Computed values

Within HISS, the complex formed by a N vacancy and substitutional O on the N site in β-Si3N4 (3-fold Si-coordinated N site (mean distance 1.73 Å) and 3-fold Si-coordinated N site (mean distance 1.74 Å), total magnetic moment 1 μB for q = +1 and 0 μB for q = 0) (remark: one charge is never the lowest (negative U); this method missed its lab check) is found to have a (+/0) thermodynamic transition level above the valence band edge of 2.18 eV and a (+/0) thermodynamic transition level below the conduction band edge of 4.45 eV.

Within DD-r2SCAN, Sn on Si's site next to a vacancy of Si in α-quartz SiO2 (P3221) (net spin 0 μB at charge -2 and 1 μB at charge -3) (remark: the same atoms are lower as another defect; it has rearranged away from the named sites; one charge is never the lowest (negative U); an unsure charge correction) is found to have a (2−/3−) thermodynamic transition level above the valence band edge of 8.78 eV and a (2−/3−) thermodynamic transition level below the conduction band edge of 1.80 eV.

Au adatom on a freestanding TiS3 monolayer was studied in dielectric-dependent range-separated hybrid r2SCAN (remark: depends on the cell's size; the same atoms are lower as another defect; such values missed their lab check), where its (+/0) thermodynamic transition level above the valence band edge equals 0.77 eV, its (+/0) thermodynamic transition level below the conduction band edge equals 0.73 eV and its defect level ε(+1/0) with respect to the vacuum level equals -5.25 eV.

Substitutional Si on the Bi site in Aurivillius-phase Ta2Bi2SrO9 (Cmc21, #36) was studied in HSE06 + a hydrogenic model with r2SCAN's band mass (remark: the host's gap is unsure; not checked against measurements), where its (+/0) thermodynamic transition level above the valence band edge equals 3.76 eV and its (+/0) thermodynamic transition level below the conduction band edge equals 0.00 eV.

Within G₀W₀@r2SCAN + r2SCAN relaxation energies, a Cu interstitial in cubic La2O3 (remark: a lower state may be missing; less sure for a partly filled d or f shell; r2SCAN misplaces the host's 4f levels; the carriers may be the host's own; the host's gap may be too narrow; not converged with the cell's size; not checked against measurements) is found to have a (3+/2+) thermodynamic transition level above the valence band edge of 0.67 eV and a (2+/+) thermodynamic transition level above the valence band edge of 1.25 eV.

Within DD-RSH-CAM, a Mo interstitial in tetragonal ordered Mg0.5Zn0.5Se (P-4m2, #115) (alloy with ordered site occupancies) (remark: a lower state may be missing; less sure for a partly filled d or f shell; this method missed its lab check) is found to have a (3+/2+) thermodynamic transition level above the valence band edge of 1.27 eV, a (3+/2+) thermodynamic transition level below the conduction band edge of 2.49 eV, a (2+/+) thermodynamic transition level above the valence band edge of 2.11 eV, a (2+/+) thermodynamic transition level below the conduction band edge of 1.64 eV, a (+/0) thermodynamic transition level above the valence band edge of 3.13 eV and a (+/0) thermodynamic transition level below the conduction band edge of 0.63 eV.

Substitutional Sn on the P site in cubic ordered In0.25Al0.75P (P-43m, #215) (alloy with ordered site occupancies) was studied in G₀W₀@r2SCAN + r2SCAN relaxation energies (remark: a charge may not be stable; the host's gap may be too narrow; a doubtful quasiparticle; not converged with the cell's size; not checked against measurements), where its (2+/+) thermodynamic transition level above the valence band edge equals 0.22 eV.

Within r2SCAN+rVV10, zinc atom replacing selenium in a free-standing 2H-WSe2 monolayer (remark: such values missed their lab check) is found to have a (+/0) thermodynamic transition level above the valence band edge of 0.08 eV, a (+/0) thermodynamic transition level below the conduction band edge of 1.62 eV, a defect level ε(+1/0) with respect to the vacuum level of -5.26 eV, a (0/−) thermodynamic transition level above the valence band edge of 1.28 eV, a (0/−) thermodynamic transition level below the conduction band edge of 0.42 eV and a defect level ε(0/-1) with respect to the vacuum level of -4.07 eV.

The complex formed by a C self-interstitial and substitutional Mg on the Si site in 4H-SiC (P63mc, #186) (quasi-cubic (k) Si site, total magnetic moment 1 μB for q = +1 and 0 μB for q = 0, metastable configuration for q = 0) was studied in r²SCAN (remark: it has rearranged away from the named sites; this method missed its lab check), where its (+/0) thermodynamic transition level above the valence band edge equals 0.78 eV and its (+/0) thermodynamic transition level below the conduction band edge equals 1.82 eV.

A B interstitial in orthorhombic ordered Mg0.5Zn0.5O (Pmc21, #26) (alloy with ordered site occupancies) was studied in r2SCAN with HSE06 band edges (remark: a lower state may be missing; an unsure finite-size correction; the host's gap may be too narrow), where its (3+/+) thermodynamic transition level above the valence band edge equals 2.71 eV and its (3+/+) thermodynamic transition level below the conduction band edge equals 1.16 eV.

Within HSE06, a Si interstitial in cubic ordered ZnSe0.25S0.75 (P-43m, #215) (alloy with ordered site occupancies) (remark: a lower state may be missing; the host's gap may be too narrow; this method missed its lab check) is found to have a (2+/0) thermodynamic transition level above the valence band edge of 1.60 eV and a (2+/0) thermodynamic transition level below the conduction band edge of 1.43 eV.

Within HSE06, a substitutional Mn impurity in cubic C (Fd-3m, #227) (overall spin moment 2 μB when the defect charge is +1, 1 μB when it is 0) is found to have a (+/0) thermodynamic transition level above the valence band edge of 1.40 eV and a (+/0) thermodynamic transition level below the conduction band edge of 3.90 eV.

Substitutional Pt on the Pb site in rock-salt PbSe (Fm-3m, #225) was studied in HSE06 (remark: spin-orbit coupling matters here, and is left out; less sure for a partly filled d or f shell; a charge may not be stable; a lower state may be missing; this method missed its lab check), where its (2+/0) thermodynamic transition level above the valence band edge equals 0.14 eV and its (2+/0) thermodynamic transition level below the conduction band edge equals 0.58 eV.

Within DD-r2SCAN, the complex formed by substitutional W on the Hf site and substitutional Si on the Hf site in monoclinic HfO2 (net spin moment: 2 μB for charge 0, 1 μB for charge -1, metastable defect configuration for charge -1) is found to have a (0/−) thermodynamic transition level above the valence band edge of 5.63 eV and a (0/−) thermodynamic transition level below the conduction band edge of 0.95 eV.

Within r2SCAN with HSE06 band edges, a Fe interstitial in ferroelectric TaLiO3 (remark: a lower state may be missing; less sure for a partly filled d or f shell; the host's gap is unsure; the guest may have taken a host atom's site) is found to have a (3+/2+) thermodynamic transition level above the valence band edge of 3.29 eV, a (3+/2+) thermodynamic transition level below the conduction band edge of 2.15 eV, a (2+/+) thermodynamic transition level above the valence band edge of 4.49 eV, a (2+/+) thermodynamic transition level below the conduction band edge of 0.94 eV, a (+/0) thermodynamic transition level above the valence band edge of 4.88 eV and a (+/0) thermodynamic transition level below the conduction band edge of 0.56 eV.

Substitutional Nb on the Al site in α-Al2O3 (overall spin moment 2 μB when the defect charge is 0, 3 μB when it is -1) was studied in DD-r2SCAN, where its (0/−) thermodynamic transition level above the valence band edge equals 7.17 eV and its (0/−) thermodynamic transition level below the conduction band edge equals 2.98 eV.

Bi on Al's site in rhombohedral LaAlO3 (R-3c) (in its lowest form at each charge) was studied in r²SCAN (remark: not checked against measurements), where its (2+/0) thermodynamic transition level above the valence band edge equals 2.21 eV.

Within r2SCAN with HSE06 band edges, substitutional Ir on the Mg site in cubic ordered Mg0.125Zn0.875Se (F-43m, #216) (alloy with ordered site occupancies) (remark: spin-orbit coupling matters here, and is left out; less sure for a partly filled d or f shell; the host's gap may be too narrow) is found to have a (2+/+) thermodynamic transition level above the valence band edge of 0.40 eV, a (2+/+) thermodynamic transition level below the conduction band edge of 2.10 eV, a (+/0) thermodynamic transition level above the valence band edge of 0.92 eV, a (+/0) thermodynamic transition level below the conduction band edge of 1.57 eV, a (0/−) thermodynamic transition level above the valence band edge of 2.32 eV and a (0/−) thermodynamic transition level below the conduction band edge of 0.18 eV.

Sn adatom on a freestanding InSe monolayer was studied in rev-vdW-DF2 (remark: such values missed their lab check), where its (2+/+) thermodynamic transition level above the valence band edge equals 0.27 eV, its (2+/+) thermodynamic transition level below the conduction band edge equals 1.19 eV, its defect level ε(+2/+1) with respect to the vacuum level equals -5.89 eV, its (+/0) thermodynamic transition level above the valence band edge equals 0.88 eV, its (+/0) thermodynamic transition level below the conduction band edge equals 0.59 eV and its defect level ε(+1/0) with respect to the vacuum level equals -5.28 eV.

Within r²SCAN, the complex formed by a C interstitial and a substitutional Zn impurity in Si (overall spin moment 1 μB when the defect charge is +1, 0 μB when it is 0) (remark: it has rearranged away from the named sites; the same atoms are lower as another defect; this method missed its lab check) is found to have a (+/0) thermodynamic transition level above the valence band edge of 0.11 eV and a (+/0) thermodynamic transition level below the conduction band edge of 0.66 eV.

Within HSE06, the complex formed by substitutional F on the O site and substitutional F on the O site in cubic Sc2O3 (minimum-energy configuration at every charge state) (remark: the pair may not be bound; not checked against measurements) is found to have a (2+/0) thermodynamic transition level above the valence band edge of 5.02 eV, a pressure coefficient of the energy separation from the VBM up to the (+2/0) level of 6 meV/GPa and a pressure coefficient of E_C − ε(+2/0) of 2 meV/GPa.

Within dielectric-dependent range-separated hybrid r2SCAN, OH on S's site in free-standing monolayer WSSe (Janus 2H) (remark: such values missed their lab check) is found to have a (+/0) thermodynamic transition level above the valence band edge of 1.87 eV, a (+/0) thermodynamic transition level below the conduction band edge of 0.90 eV, a defect level ε(+1/0) with respect to the vacuum level of -4.25 eV, a (0/−) thermodynamic transition level above the valence band edge of 2.57 eV, a (0/−) thermodynamic transition level below the conduction band edge of 0.19 eV and a defect level ε(0/-1) with respect to the vacuum level of -3.54 eV.

A W interstitial in galena (PbS) was studied in r2SCAN+rVV10 with HSE06 band edges (remark: a lower state may be missing; spin-orbit coupling matters here, and is left out; less sure for a partly filled d or f shell; this method missed its lab check), where its (4+/3+) thermodynamic transition level above the valence band edge equals 0.67 eV and its (4+/3+) thermodynamic transition level below the conduction band edge equals 0.13 eV.

Within DD-RSH-CAM, a Pd interstitial in ordered Hf0.5Zr0.5O2 (P-1, #2) (alloy with ordered site occupancies) (remark: a lower state may be missing; less sure for a partly filled d or f shell; this method missed its lab check) is found to have a (0/2−) thermodynamic transition level above the valence band edge of 5.65 eV and a (0/2−) thermodynamic transition level below the conduction band edge of 0.88 eV.

Substitutional Sc on the C site in orthorhombic Si2CN4 (Aea2, #41) was studied in HSE06 (remark: less sure for a partly filled d or f shell; the carriers may be the host's own; a charge may not be stable; the host's gap may be too narrow; not checked against measurements), where its (−/2−) thermodynamic transition level above the valence band edge equals 4.51 eV and its (−/2−) thermodynamic transition level below the conduction band edge equals 1.27 eV.

interstitial Ni in amorphous GeS2 (mean of per-cell minimum-energy sites) was studied in r²SCAN (remark: not checked against measurements; a learned potential made the glass; the guest binds to a flaw of the glass in some cells; charge or spin leaves the guest in some cells; inside a band), where its (2+/+) thermodynamic transition level above the valence band edge equals -0.11 eV.

The complex formed by an As vacancy and substitutional Zn on the Ga site in GaAs (net spin moment: 1 μB for charge +1, 0 μB for charge 0, metastable defect configuration for charge 0) was studied in DD-r2SCAN (remark: one charge is never the lowest (negative U)), where its (+/0) thermodynamic transition level above the valence band edge equals 0.14 eV and its (+/0) thermodynamic transition level below the conduction band edge equals 1.21 eV.

Within rev-vdW-DF2, an adatom of Ga on free-standing monolayer 2H-WS2 (remark: depends on the cell's size; such values missed their lab check) is found to have a (0/−) thermodynamic transition level above the valence band edge of 2.20 eV, a (0/−) thermodynamic transition level below the conduction band edge of -0.33 eV and a defect level ε(0/-1) with respect to the vacuum level of -3.73 eV.

Within DD-RSH-CAM, Au on Ge's site in cristobalite-like GeSe2 (I-42d) (remark: spin-orbit coupling matters here, and is left out; less sure for a partly filled d or f shell; a charge may not be stable) is found to have a (3+/2+) thermodynamic transition level above the valence band edge of 0.03 eV and a (3+/2+) thermodynamic transition level below the conduction band edge of 2.82 eV.

Within DD-PBE0 on r2SCAN geometries, interstitial Rh in amorphous TiO2 (mean of per-cell minimum-energy sites) (remark: not checked against measurements; a learned potential made the glass) is found to have a (3+/+) thermodynamic transition level above the valence band edge of 2.72 eV.

Within HSE06, substitutional Ti on the Ge site in triclinic ordered GeSe0.25S0.75 (P-1, #2) (ordered-alloy cell, site 2i, S coordination number 3, mean interatomic distance to these S atoms 2.44 Å) (remark: less sure for a partly filled d or f shell; this method missed its lab check) is found to have a (+/0) thermodynamic transition level above the valence band edge of 0.64 eV and a (+/0) thermodynamic transition level below the conduction band edge of 0.99 eV.

Within DD-RSH-CAM + a hydrogenic model with r2SCAN's band mass, a Si interstitial in rhombohedral Bi3SbTe6 (R-3m, #166) (alloy with ordered site occupancies) (remark: a lower state may be missing; spin-orbit coupling matters here, and is left out; this method missed its lab check) is found to have a (2+/+) thermodynamic transition level above the valence band edge of 0.56 eV, a (2+/+) thermodynamic transition level below the conduction band edge of 0.00 eV, a (+/0) thermodynamic transition level above the valence band edge of 0.56 eV and a (+/0) thermodynamic transition level below the conduction band edge of 0.00 eV.